Simulation summary

free-standing (111) slab of nonpolar orthorhombic (Pbcn) Hf<sub>0.5</sub>Zr<sub>0.5</sub>O<sub>2</sub> with 5 cation layers, indexed on a 4.9 × 5.7 × 5.2 Å cell, Hf and Zr in alternate planes, with 4 H2O taken up on each face per 48 Å² cell by r2SCAN+rVV10 (remark: not checked against measurements; some molecules are loosely bound and turn easily; sensitive to the arrangement of H) -> mean bond length of oxygen with 2 cation neighbours on the face of higher vacuum level E<sub>vac</sub> 1.98 Å, mean net atomic charge from Bader analysis for oxygen bonded to 2 cations at the surface with the higher vacuum energy level -1.26 e, mean bond length of oxygen with 3 cation neighbours on the face of higher vacuum level E<sub>vac</sub> 2.11 Å, mean net atomic charge from Bader analysis for oxygen bonded to 3 cations at the surface with the higher vacuum energy level -1.34 e, average bond length of 1-fold cation-coordinated OH at the termination with the higher vacuum level 2.07 Å, mean QTAIM charge of OH bonded to 1 cation at the surface with the higher vacuum energy level -0.68 e
free-standing (111) slab of polar orthorhombic (Pca21) HfO<sub>2</sub> with 5 cation layers, polar axis c, in-plane lattice relaxed, with areas as cut, bare by r2SCAN+rVV10 (remark: not checked against measurements) -> mean cation–O bond length for 2-coordinate O on the negatively polarized surface 1.98 Å, mean net atomic charge from Bader analysis for oxygen bonded to 2 cations on the face at the negative end of the polarisation -1.25 e, mean cation–O bond length for 3-coordinate O on the negatively polarized surface 2.12 Å, mean net atomic charge from Bader analysis for oxygen bonded to 3 cations on the face at the negative end of the polarisation -1.33 e, mean cation–O bond length for 4-coordinate O on the negatively polarized surface 2.18 Å, mean net atomic charge from Bader analysis for oxygen bonded to 4 cations on the face at the negative end of the polarisation -1.33 e
free-standing (111) slab of polar orthorhombic (Pca21) ZrO<sub>2</sub> with 4 cation layers, polar axis c, 1×2 cell, with 1 × (O²⁻ added on the positive face and O²⁻ taken off on the negative face) per 92 Å² cell by r2SCAN+rVV10 (remark: not checked against measurements) -> mean cation–O bond length for 2-coordinate O on the negatively polarized surface 2.03 Å, mean net atomic charge from Bader analysis for oxygen bonded to 2 cations on the face at the negative end of the polarisation -1.29 e, mean cation–O bond length for 3-coordinate O on the negatively polarized surface 2.16 Å, mean net atomic charge from Bader analysis for oxygen bonded to 3 cations on the face at the negative end of the polarisation -1.34 e, mean cation–O bond length for 4-coordinate O on the negatively polarized surface 2.19 Å, mean net atomic charge from Bader analysis for oxygen bonded to 4 cations on the face at the negative end of the polarisation -1.35 e